First-principles data

| compound | space group | case | theory | result |
|---|---|---|---|---|
| monoclinic Na₂OsIr₃B₄ | #5 | spin polarisation off | r2SCAN | density 9.93 g/cm³; cohesive energy 5.89 eV/atom; states at Fermi level 0.39 per eV per atom |
| tetragonal Ag₂MoS₄ | #121 | - | PBE | density 3.66 g/cm³; energy above competing phases 98 meV/atom; cohesive energy 3.69 eV/atom |
| orthorhombic PdPtAl | #62 | - | r2SCAN | density 12.58 g/cm³; energy above competing phases -29 meV/atom; cohesive energy 5.36 eV/atom; states at Fermi level 0.43 per eV per atom |
| rhombohedral NaTlO₂ | #166 | - | r2SCAN+rVV10 | density 8.14 g/cm³; energy above competing phases -162 meV/atom; cohesive energy 3.56 eV/atom |
| K5Co8S10 | P1 | - | r2SCAN | density 3.39 g/cm³; cohesive energy 3.92 eV/atom |
| TlHgF3 | Pnma | - | r2SCAN+rVV10 | density 8.76 g/cm³; energy above competing phases 32 meV/atom; cohesive energy 2.90 eV/atom |
| orthorhombic BaNiO₂ | #63 | - | PBE | density 5.88 g/cm³; energy above competing phases -105 meV/atom; cohesive energy 5.03 eV/atom |
| hexagonal TlFe₃Te₃ | #176 | - | PBE | density 7.59 g/cm³; energy above competing phases 32 meV/atom; cohesive energy 3.55 eV/atom; states at Fermi level 0.53 per eV per atom |